Computed values

r2SCAN+D3(BJ) predicts that HfSSe in P3m1, No. 156 (-2.4% (0001) biaxial strain) (remark: without LO-TO splitting) has a highest zone-center phonon frequency of 338 cm-1.
HISS gives BeHg₃S₄ in I-42m, No. 121 (-1% (001) biaxial strain) a calculated smallest direct gap of 1.863 eV, an energy relative to the unstrained cell of 1.098 meV/atom and a mean in-plane stress, positive in tension of -0.806 GPa.
hybrid DFT (HSE06) gives CdV2Te4 in C2/m a calculated band gap of 0.00 eV.
RPA@r2SCAN gives Hf₄TeSe₃ in I4mm, No. 107 a formation energy of -1.03 eV/atom.
hybrid DFT (HSE06) predicts that Y2Ni2Te in P-6m2 (-2% biaxial strain in the (0001) plane) has a calculated band gap of 0.00 eV.
DFT (PBEsol) predicts that Pt₃CuAl₂ in P3m1, No. 156 (+2.4% (0001) biaxial strain) has a volume of 14.9 Å³/atom.
optB88-vdW gives CaAg₄Sb₂ in R-3m, No. 166 a density of states within about 0.2 eV of the Fermi level of 0.168 states/eV per atom.
LDA (VWN) gives PbAs₂Te₄ in R-3m, No. 166 a mean electron effective mass of 0.09 m_e.